Calculated properties

| Crystal | Case | Method | Remark | Result |
|---|---|---|---|---|
| amorphous phase of GeSe | reaction Ge-Ge + NH3 → Ge-NH2 + H-Ge of one molecule with one Ge-Ge bond, at one 2.5 Å bond picked for a low transition state and for a low product, with the attacked Ge bonded to 3 Se and 1 Ge, and the leaving Ge to 4 Ge at angles of 82°, 107° and 112° to the bond | PBE0-D3(BJ) on r²SCAN+rVV10 geometries | not checked against measurements; a learned potential made the glass | insertion energy of the intact molecule from the gas phase to a site beside the bond in the empty glass -0.08 eV |
| (Ca, Hf) co-substituted perovskite SrTiO3 (2 Ca on Sr sites and 2 Hf on Ti sites per 8 formula units) | single SQS, relaxed to zero stress | r²SCAN+rVV10 | not checked against measurements; the perovskite cell's tilts and polarity may come from its cation order | ΔEf w.r.t. 0.75 SrTiO3 + 0.25 CaHfO3 (both perovskite) 106.4 meV per formula unit |
| monoclinic (P21/c) HfO2 with Sn on 6.25% of the cation sites | clamped to the polar phase's (111) plane at 0% biaxial strain, in its own lowest orientation, one quasi-random Hf30Sn2O64 cell | HSE06 on r²SCAN+rVV10 geometries | not checked against measurements; the monoclinic phase is strongly distorted | energy difference from the polar Pca2_1 film, E − E_film(Pca2_1) -6.9 meV per formula unit |
| m-Hf0.5Zr0.5O2 (001) slab in vacuum (P21/c, 6 cation layers) | Hf and Zr on alternating planes, 2×1 lateral cell, bare faces, 1 Be_Hf + 1 V_O in each 53 Å² cell, dopants in the outermost cation plane of the face that had the lower vacuum level prior to doping | one-shot HSE06 on r²SCAN+rVV10 orbitals and geometries | the same calculation in r2SCAN+rVV10 missed its lab check | Be segregation energy from the middle of the slab, negative values favourable -1.787 eV per Be |
| surface reaction HCOOH(ads) → COOH(ads) + H(ads) on Rh(111) precovered with 1.9 ethylcyclopentadienyl groups per nm² | surface cell area 1.57 nm² | RPBE//rev-vdW-DF2 | not checked against measurements | ΔE_rxn (species adsorbed separately) -0.68 eV |
| C_O with added F near the a-HfO2/a-InGaZnO4 interface | z = 0.9 Å into amorphous InGaZnO4, with z = 0 at interface 1 | HISS | one site in one model; includes a wider rearrangement of the stack; its depth differs with its charge; an unsure charge correction; not checked against measurements | binding energy Eb referenced to an isolated F atom, positive for a bound state, for the Fermi level at the valence band maximum of amorphous InGaZnO4 3.14 eV; energy gain on capture of a free F atom (positive if bound), Fermi level at the centre of the a-InGaZnO4 gap 4.92 eV |
| O diffusing outward at the Ni-terminated δ-phase Ni2Si(100) surface | with b < a < c, O loading of 1.9 atoms/nm², from the most stable site in the first 2.15 Å beneath the surface out to the most stable surface site | BEEF-vdW on rescaled rev-vdW-DF2 geometries | not checked against measurements; a whole plane shifted sideways, so it may depend on the slab's size | zero-point-exclusive overall barrier height 0.24 eV |
| mixed adlayer of H2S, SH and H on sphalerite-structure ZnS(110), formed by adsorbing one molecule per top-layer Zn and dissociating a third of the molecules | band of the S-H stretch of hydrogen-bonded SH2 bonded to Zn (the higher in wavenumber of 2 such; one mode per cell) at the reacting site after the step S-H* + SiMe3(NMe2) → S-SiMe3* + HNMe2, cell area 1.2 nm² | rev-vdW-DF2 | the product may have lower forms | average length of the stretching bonds 1.403 Å |
| adsorbate-free Co (0001) facet | surface Co atom (bonded to 9 Co, and to O and C of the adsorbate; 0.1 Å above the adsorbate-free surface's top heavy atom; one of 3 alike) beside intact adsorbed W(CO)6, surface concentration Γ = 1.19 nm⁻² | r²SCAN ΔSCF on r²SCAN+rVV10 geometries | its lab check passed, but had no case like this; at best metastable, as a reacted form is lower; about the mean of a spin-split line | Co 2p3/2 CLS relative to the substrate component -0.13 eV; initial-state component of the Co 2p3/2 binding energy shift with respect to the substrate line -0.15 eV; screening component of the substrate-referenced cobalt 2p3/2 binding-energy shift 0.02 eV |
| a regular Si atom (as a self-trapping site) near the interface of HfO2/SiO2 on Si(001) (model 2) | 0.5 Å into the amorphous HfO2 from interface 2, the first interface of SiO2 with HfO2, at a site bonded to 4 O | HSE06 | one site in one model; shallow levels aren't counted | stable charge q for EV ≤ EF ≤ EC of Si 0.00 e |
| HOCl + GeH3(GeH3) → HCl + GeH3(OGeH3) (in water) | non-ionized species at 1 mol·L⁻¹ in pure water, solvent not modeled explicitly | DLPNO-CCSD(T)/CBS//B3LYP-D4 plus ωB97M-V/SMD solvation | checked against only a few measurements | reaction free energy at 25 °C -262.7 kJ/mol |
| N-doped antipolar Pbca ZrO2 (3.12% of anion sites) with charge-compensating vacancies on 1.56% of the O sites | clamping: polar-phase (111) plane at +2% biaxial strain, orientation: lowest in energy for this phase, cell: Zr32O61N2 | r²SCAN+rVV10 | not checked against measurements | calculated electronic band gap (counting any defect levels) 3.68 eV |
| single Na atom adsorbed on clean orthorhombic NiSi(010) (Pnma axes, b shortest) | - | transition-state theory on rev-vdW-DF2 with r²SCAN+rVV10's prefactor | the same calculation in r2SCAN+rVV10 missed its lab check on barriers; the thin slab distorts; the surface is metastable, as it has a lower form | hopping rate per path in the easiest direction at 25 °C 1.4e+09 s⁻¹; hopping rate per path in the easiest direction at 100 °C 6.1e+09 s⁻¹; hopping rate per path in the easiest direction at 250 °C 3.3e+10 s⁻¹; hopping rate per path in the easiest direction at 400 °C 8.5e+10 s⁻¹ |
| SiO2 on Si0.75Ge0.25(110) strained to Si | Si dangling bond (backed by three Si, a centre of the Pb family) near the interface, 0.7 Å into the Si0.75Ge0.25 from interface 2, total charge 0, reaction: Si-H + HF → Si-F + H2 | HISS | one path at one site in one model; an end point may not be fully relaxed; the products have a lower arrangement; not checked against measurements | reverse energy barrier 1.37 eV |
| gas-phase dissociative ionization e⁻ + ZnH(SMe) → ZnH + SMe⁺ (rearranged) + 2 e⁻ | - | r²SCAN-D4//ωB97X-D3(BJ) | not checked against measurements | thermochemical reaction threshold ΔE(0 K) 11.24 eV |
| Co at the Mo(110)/Ti(0001) coincidence interface | 1 solute per 1.05 nm², 15:14 surface unit cell match, twist angle 0.4°, Ti strain 1.4% and -0.6% | RPBE | the same calculation in r2SCAN missed its lab check; an idealized interface, with no sites tried inside the Ti; the partner has distorted; the host has moments that may be an artifact | free-surface minus interface segregation energy per solute atom (Rice-Wang, negative = embrittling), with the solute on the Mo fracture surface 1.23 eV |